Calculated properties

Compound & Space group & Case & lab value & Method & Result \\
\hline
ordered Si₀.₂Ge₀.₈ & R3̄m & -2% biaxial strain in the (11-20) plane & - & HSE & lattice constant c 47.74 Å; density 4.901 g/cm³; mean distance to the nearest neighbour 2.394 Å; shortest distance from Si to its first shell of neighbours 2.372 Å; longest distance from Si to its first shell of neighbours 2.399 Å \\
carbon dioxide (CO₂) & Pbcn & - & CO2 (solid, Pa-3): density 1.565 g/cm³ (193 K) & HSE06+D3 & lattice constant c 5.949 Å; density 1.574 g/cm³; mean distance to the nearest neighbour 1.162 Å; shortest distance from O to its first shell of neighbours 1.162 Å; longest distance from O to its first shell of neighbours 1.162 Å \\
Sn2PtTe6 & P-3m1 & -1.2% biaxial strain in the (10-10) plane & - & r2SCAN+rVV10 & lattice constant c 18.01 Å; density 7.543 g/cm³; mean distance to the nearest neighbour 2.869 Å; shortest distance from Te to its first shell of neighbours 2.708 Å; longest distance from Te to its first shell of neighbours 3.560 Å; strain normal to the (10-10) plane 0.979 % \\
ordered CdSe₀.₅Te₀.₅ & P4̄m2 & +1% uniaxial strain along [100] & - & r²SCAN & lattice constant c 6.280 Å; density 5.583 g/cm³; mean distance to the nearest neighbour 2.721 Å; shortest distance from Te to its first shell of neighbours 2.816 Å; longest distance from Te to its first shell of neighbours 2.818 Å; mean transverse strain -0.358 % \\
La3YIn4 & P4/mmm & +3% uniaxial strain along [100] & - & r²SCAN & lattice constant c 15.59 Å; density 6.698 g/cm³; mean distance to the nearest neighbour 3.361 Å; shortest distance from In to its first shell of neighbours 3.259 Å; longest distance from In to its first shell of neighbours 4.070 Å; mean transverse strain -1.304 % \\
Pt₄GeTe₅ & R3̄m & +2.4% biaxial strain in the (11-20) plane & - & r²SCAN & lattice constant c 49.36 Å; density 10.97 g/cm³; mean distance to the nearest neighbour 2.779 Å; shortest distance from Te to its first shell of neighbours 2.741 Å; longest distance from Te to its first shell of neighbours 3.008 Å; strain normal to the (11-20) plane -2.173 % \\
Ag₅Au₂ & I4/mmm & +2% biaxial strain in the (100) plane & - & r²SCAN & lattice constant c 29.80 Å; density 12.45 g/cm³; mean distance to the nearest neighbour 2.840 Å; shortest distance from Au to its first shell of neighbours 2.840 Å; longest distance from Au to its first shell of neighbours 2.985 Å; strain normal to the (100) plane -1.459 % \\
ZrNbCAs & P3̄m1 & +1.2% biaxial strain in the (10-10) plane & - & r²SCAN & lattice constant c 24.70 Å; density 7.234 g/cm³; mean distance to the nearest neighbour 2.395 Å; shortest distance from Nb to its first shell of neighbours 2.246 Å; longest distance from Nb to its first shell of neighbours 2.293 Å; strain normal to the (10-10) plane -0.969 % \\